Simulation summary

formula & space group & case & functional & remark & result \\
\hline
amorphous SiO2 with 4.1 OH per nm² & - & reaction [C4H9O3P]H* + Hf(MeCp)2Me(OMe) → [C4H9O3P]Hf(MeCp)2(OMe)* + CH4 (Hf(MeCp)2Me(OMe) = methoxo(methyl)bis(methylcyclopentadienyl)hafnium) at a full inhibitor layer of butylphosphonic acid (bound by BuPO3H2 + OH* → PC4H10O3* + H2O; 3.4 per nm²), 1.45 nm² cell & r2SCAN+rVV10 & one patch of a glass that a learned potential made; the slab has a lower form & atoms-in-molecules (AIM) charge of the reacting H atom at the transition state 0.66 e; atoms-in-molecules (AIM) charge of the reacting O atom at the transition state -1.46 e; atoms-in-molecules (AIM) charge of the reacting Hf atom at the transition state 2.36 e; atoms-in-molecules (AIM) charge of the reacting C atom at the transition state -0.48 e \\
underdense amorphous InGaZnO$_4$ of density 4.75 g/cm³ & - & O atom (bonded to 2 In and 2 Zn at 1.91 to 2.18 Å), defect-free, melt-quenched sample 7 & r2SCAN with semicore states & such values missed their lab check; a learned potential made the glass & ¹⁷O C_Q -3.56 MHz \\
MoOF$_2$ on the (110) surface of molybdenum & - & - & rev-vdW-DF2 & this method missed its lab check; some starts fell apart, so it may be short-lived & adsorption energy E$_{ads}$ (negative = bound) -4.45 eV; E$_f$ (vs. Mo(s), HF(g), H$_2$O(g), H$_2$(g)) -3.03 eV \\
non-crystalline In–Ga–Zn oxide with [In]:[Ga]:[Zn] = 5:1:6 & - & O atom (bonded to 2 In and 1 Zn; 3.10 Å from the defect) at an O vacancy (charge 0; the missing O was bonded to 1 In, 1 Ga and 2 Zn; nearest metals Ga at 1.7 Å, In at 1.8 Å, Zn at 1.9 Å, Zn at 2.8 Å and Zn at 2.9 Å) & LAK on r2SCAN geometries & such values missed their lab check; a learned potential made the glass & ¹⁷O C_Q 4.50 MHz \\
Al(C2H5)3F adsorbed on Al-terminated Al3Ti(110) & - & - & optB88-vdW//rev-vdW-DF2 & the same calculation in rev-vdW-DF2 missed its lab check & E$_f$ (vs. Al(s), CH$_4$(g), HF(g), H$_2$(g)) 1.07 eV \\
H atom transfer from adsorbed CH$_3$CH$_2$C to the Al-terminated Al$_3$Ta(110) surface, leaving CH$_3$CHC* & - & - & optB88-vdW//rev-vdW-DF2 & the same calculation in rev-vdW-DF2 missed its lab check & intrinsic activation energy of the surface step, from the adsorbed reactant 1.12 eV \\
Cu & Fm-3m & bound vacancy–chlorine pair, equilibrated vacancies, P_HCl = P_H$_2$ = 1 bar, provided no compound phase forms & r2SCAN+rVV10 on rescaled r2SCAN geometries & not checked against measurements & common logarithm of the equilibrium Cl-to-host atom ratio in solid solution at 100 °C -38.2; common logarithm of the equilibrium Cl-to-host atom ratio in solid solution at 400 °C -22.9; common logarithm of the equilibrium Cl-to-host atom ratio in solid solution at 800 °C -15.6 \\
non-crystalline In–Ga–Zn oxide with [In]:[Ga]:[Zn] = 10:1:1 & - & In atom (bonded to 5 O; 2.80 Å from the defect) at interstitial H (charge +1; as a hydroxyl; nearest metals In at 2.7 Å, In at 2.7 Å, In at 2.8 Å, In at 2.8 Å and In at 2.9 Å) & LAK on r2SCAN geometries & such values missed their lab check, which had only other elements; a learned potential made the glass & ¹¹⁵In NMR quadrupolar coupling parameter C_Q -213 MHz \\
polar orthorhombic (Pca21) HfO2 with Y on 6.25% of the cation sites, Ti on 3.12% of the cation sites and compensating vacancies on 1.56% of the O sites & - & stress-free, one quasi-random Hf29Y2TiO63 cell & r2SCAN+rVV10 & - & cell volume normalised by the number of cation sites 33.41 Å3; average anion off-centering along the polar direction, relative to the fluorite sites 0.266 Å \\
an isolated pair of neutral Co and Tl atoms & - & lowest electronic state found, head-on collision, by centre-of-mass energy & scalar-relativistic CCSD(T) & not checked against measurements; lacks spin-orbit coupling, which matters here & minimum approach distance at an energy of 1 eV 2.018 Å; minimum approach distance at an energy of 3 eV 1.883 Å; minimum approach distance at an energy of 10 eV 1.668 Å; minimum approach distance at an energy of 100 eV 1.143 Å \\
Ta:ZrO$_2$, monoclinic P21/c, with Ta on 12.5% and compensating vacancies on 3.12% of the cation sites & - & zero stress, one Zr$_{27}$Ta$_4$O$_{64}$ special quasirandom structure (SQS) & PBEsol & not checked against measurements & mean electronic dielectric constant 5.35 \\
gaseous IrO2I & - & name: iododioxoiridium & binary-encounter-Bethe (BEB) theory on Hartree-Fock orbitals with an ωB97M-V threshold & not checked against measurements; Hartree-Fock's electronic state may differ from DFT's & total electron ionization cross section at 70 eV 11.1 Å²; total electron ionization cross section at 100 eV 10.9 Å²; total electron ionization cross section at 200 eV 8.91 Å²; total electron ionization cross section at 500 eV 5.38 Å²; total electron ionization cross section at 1000 eV 3.31 Å² \\
bare Cu$_2$O(111) surface & - & Cl atom (in Cl3Hf; bonded to Hf, and to Cu of the surface; one of 2 alike) of the adsorbed product of the step HfCl4 → HfCl3* + Cl*, at a coverage of 0.81/nm² & r2SCAN+rVV10 & another termination may be more stable; the surface is metastable, as it has a lower form; the product may have lower forms & d_Cl-Hf 2.59 Å; length of the Cl-Cu bond to the substrate 2.14 Å; Δz above the uppermost heavy atom of the adsorbate-free surface 1.5 Å \\
free-standing (101)-oriented anatase TiO$_2$ film (I41/amd, 3 cation layers thick) & - & adsorbate-free & HSE06 on r2SCAN+rVV10 geometries & not checked against measurements & surface energy σ (mean of both faces) 0.57 J m⁻²; absolute electrostatic potential energy difference between the vacuum regions on either side of the slab 0.00 eV \\
pseudomorphic Al on Ti(0001) & - & - & rev-vdW-DF2 & the same calculation in r2SCAN+rVV10 missed its lab check on wetting; the slab's magnetism may be an artefact & layer 1 addition energy per atom, relative to the equilibrium bulk metal (negative: wets) -0.79 eV; differential formation energy per atom of monolayer 2 (reference: unstrained bulk metal) -0.05 eV; differential formation energy per atom of monolayer 3 (reference: unstrained bulk metal) 0.03 eV; difference in surface energy between the 1 ML-covered and clean substrate, film atoms referenced to the bulk metal -1.72 J m⁻²; mean adatom binding energy in the first ML, gas-phase atom reference (positive = bound) 4.14 eV; energy change per atom on swapping the first monolayer with the substrate's outermost layer 0.32 eV \\
gas-phase reaction AlH3(NEtMe2) + HF → AlH2F(NEtMe2) + H2 & - & - & r2SCAN-D4//PBE0-D3(BJ) & not checked against measurements; the reactants first form a complex; the barrier from the reactants' complex may be much higher & ΔH‡ (298 K), one step, relative to separated reactants -18.5 kJ/mol \\
Cl atom transfer from adsorbed SiHCl$_2$ to the Si-terminated CoSi$_2$(111) surface, leaving SiHCl* & - & - & optB88-vdW//rev-vdW-DF2 & the same calculation in rev-vdW-DF2 missed its lab check & intrinsic activation energy of the surface step, from the adsorbed reactant 0.25 eV \\
Ru(0001), with a full layer of H in fcc hollows & - & reaction HfCl4 → HfCl3* + Cl*, 1.01 nm² cell & rev-vdW-DF2//r2SCAN+rVV10 & r2SCAN+rVV10 missed its lab check on barriers & activation energy from the adsorbed state 1.04 eV; E$_{TS}$ relative to the separated reactants 0.64 eV \\
ZnS & F-43m & extrinsic stacking fault on (111), repeated every 50 Å & HSE06 on r2SCAN geometries & - & calculated band gap of the perfect crystal 3.376 eV \\
gas-phase reaction MoEt4 → MoHEt3 + C2H4 & - & - & CCSD(T)//PBE0-D3(BJ) & not checked against measurements & one-step activation enthalpy at 298 K 124.3 kJ/mol \\
intermetallic K$_2$SrIn$_7$ & Cmcm & r²SCAN geometry, a < b < c setting & r2SCAN with spin–orbit coupling & - & average Fermi velocity 5.51 ×10⁵ m/s \\
the gas-phase oxidative addition Ru(C2H5)Cp(CO) + H2 → RuH2(C2H5)Cp(CO) & - & - & transition-state theory with Eckart tunneling on PW6B95-D3(BJ)//ωB97X-D3(BJ) & the same calculation in ωB97M-V missed its lab check on rates; part of the path wasn't followed, so the barrier may be higher; a lower saddle may exist; one step's saddle wasn't found in DFT; may be far slower at low pressure & log10(k$_∞$/cm³ molecule⁻¹ s⁻¹) at 100 °C -18.7; log10(k$_∞$/cm³ molecule⁻¹ s⁻¹) at 200 °C -16.8; log10(k$_∞$/cm³ molecule⁻¹ s⁻¹) at 300 °C -15.6; log10(k$_∞$/cm³ molecule⁻¹ s⁻¹) at 400 °C -14.7 \\
ion-pair production in the gas phase (e + FeS$_2$ → FeS⁺ + S⁻ + e) & - & - & r2SCAN-D4//ωB97X-D3(BJ) & not checked against measurements; a ground state's spin is unsure & thermochemical reaction threshold ΔE(0 K) 8.93 eV \\
the gas-phase dissociation InMe2(PH3)⁺ → InMe(PH3) + CH3⁺ & - & - & ωB97M-V//ωB97X-D3(BJ) & not checked against measurements & dissociation energy at 0 K 5.69 eV \\
perovskite SrTiO3 & - & (001) film at -2% biaxial strain, space group I4cm, pseudocubic axes a ≤ b & PBEsol & not checked against measurements; omits the quantum motion that keeps real SrTiO3 non-polar & average polar displacement of Ti along a 0.000 Å; average Ti polar off-centering along b 0.000 Å; polar displacement parallel to c averaged over titanium sites 0.113 Å \\
Si + Xe system (two neutral atoms in free space) & - & lowest-lying state found, measured from the free-atom dissociation limit & scalar-relativistic ωB97M-V & not checked against measurements & potential energy of interaction with the atoms 2 Å apart 3.825 eV; potential energy of interaction with the atoms 2.2 Å apart 1.695 eV; potential energy of interaction with the atoms 2.4 Å apart 0.676 eV; potential energy of interaction with the atoms 2.6 Å apart 0.197 eV; potential energy of interaction with the atoms 2.8 Å apart -0.016 eV \\
monoclinic ZrO2 & P21/c & Ca on Zr's site, in its lowest form at each charge & HSE06 & a doubtful state; not checked against measurements & (-2/0) defect level above the top of the valence band 1.28 eV; d(E$_T$ − E$_V$)/dp, 0/-2 level 9 meV/GPa; pressure derivative of the (0/-2) level depth below the conduction-band minimum -13 meV/GPa \\
gaseous AlC4Cl2H10NO, the monomer of Al2(dmae)2Cl4 & - & from the crystal with space group P21/c, 2 formula units per primitive cell, hypothetical packing copied from the Ga analogue & rev-vdW-DF2 & - & permanent dipole moment 6.88 D; lowest vibrational frequency in the harmonic approximation 55 cm⁻¹ \\
CN adsorbed on Al/Ni-terminated NiAl(110) precovered with 10.7 O per nm² & - & 0.94 nm² cell & rev-vdW-DF2 & the surface itself rearranges & Bader net charge Q$_{ads}$ -1.18 e; ΔΦ$_{ads}$ -0.08 eV; largest harmonic frequency of the adsorbed species 1710 cm⁻¹ \\
bare silicon (001) surface with a 2×1 reconstruction & - & band of the bend of SiH bonded to two Cl and Ge (the lower in wavenumber of 2 such; one mode per cell) at the reacting site after the step SiH2Cl2(g) → SiHCl2* + H* (at neighbouring atoms of two dimers in one row (bare Ge and bare Ge)), A$_{cell}$ = 2.4 nm² & r2SCAN+rVV10 & not checked against measurements; this method's intensities are noisy on Si and Ge, and weak ones by twofold or more; the product may have lower forms & integrated IR absorption intensity per cell, polarised along the surface normal 63 km/mol \\
gaseous MoOCl(OiPr)⁺ & - & doublet, cation of: chloro(isopropoxo)oxomolybdenum & ωB97X-D3(BJ) & - & Hirshfeld charge of the molybdenum atom 1.04 e; Hirshfeld atomic charge of the terminal O on the Mo centre -0.21 e; Hirshfeld charge of the chlorine atom -0.02 e; Hirshfeld charge q(OiPr) 0.19 e; unpaired spin population on molybdenum from Hirshfeld analysis 0.92; Hirshfeld atomic spin population of the lone oxygen atom on the central molybdenum 0.01 \\
Σ21 (111) twist grain boundary in rock-salt TiN & - & - & PBEsol + Landauer transport & the same calculation in r2SCAN missed its lab check on pure metals' clean boundaries & RA 0.913 fΩ m²; mean electron reflectance 54.7 %; Landauer G/A 0.5987 ×10¹⁵ S/m² \\